| crystal | symmetry | system | functional | remark | result |
|---|---|---|---|---|---|
| SnCoAu2 | F-43m, cubic | - | AM05 | - | magnetic moment 0.34 μ_B/atom |
| Al4AgMgBa2 | C2/m, monoclinic | uniaxial [010] strain of +0.8% | r2SCAN+SOC | - | density of states within about 0.2 eV of the Fermi energy 0.598 states/eV per atom |
| Sn2CdBa2O7 | I4/mmm, tetragonal | at 10 GPa | PET-OMAD-S (machine-learned potential) | - | average volume per atom 13.8 Å³ per atom |
| triclinic rubrene (C42H28) | P-1 | - | PBEsol+D3(BJ) | doubtful: it includes the strain energy of another functional's geometry | formation enthalpy 0.05 eV atom⁻¹ |
| Rh4VTi3 | I4/mmm, tetragonal | - | HISS | - | density of states within about 0.2 eV of the Fermi energy 0.456 states/eV per atom; spin polarisation in the vicinity of the Fermi level -22.03 %; maximum spin magnetic moment on a single atom 2.248 Bohr magnetons |
| La4NiPdN4 | Cmmm | - | r2SCAN | - | average volume per atom 17.5 Å³ per atom |
| TiNiAl6 | C2/m | at 10 GPa | r2SCAN | - | unit-cell parameter a 8.797 angstrom; b-axis lattice constant 3.812 angstrom; cell parameter along the c axis 7.116 angstrom; mass per unit volume 4.063 g/cm3; average nearest-neighbor distance ⟨dNN⟩ 2.567 angstrom; distance from titanium to the closest atom in its first coordination shell 2.664 angstrom |
| MgHg2SeTe2 | Immm | - | PBEsol | - | density of states within about 0.2 eV of the Fermi energy 0.433 states/eV per atom |
| ScLa5P6 | C2/m, monoclinic | - | r2SCAN | - | formation enthalpy -1.75 eV atom⁻¹ |
| Bi2NiTi6 | P-62m, hexagonal | - | PBEsol | - | average volume per atom 17.8 Å³ per atom |
| Ag14RuCo | Cmmm, orthorhombic | - | r2SCAN | - | density of states within about 0.4 eV of the Fermi energy 0.413 states/eV per atom; spin polarisation in the vicinity of the Fermi level -29.06 %; maximum spin magnetic moment on a single atom 1.977 Bohr magnetons |
| SnS2O8 | C2/m, monoclinic | - | LDA | doubtful | hole eff. mass (directional harmonic avg.) 4.073 mₑ |
| ZnPb2O2Cl2 | C2/m, monoclinic | under biaxial strain of +3% in the (001) plane | r2SCAN+rVV10 | - | calculated band gap 2.73 eV |
| In4NAsSb2 | P3m1 | - | PET-OMat-S (machine-learned potential) | - | bulk modulus B0 42 GPa |
| Co4Pt5Cu | P4/mmm | +2% biaxial strain in the (001) plane | GAM | - | magnetic moment 1.03 μ_B/atom |
| LiAgSc2 | Cmcm, orthorhombic | fixed Sc2AgZn cell | PBEsol | - | density of states within about 0.2 eV of the Fermi energy 1.033 states/eV per atom |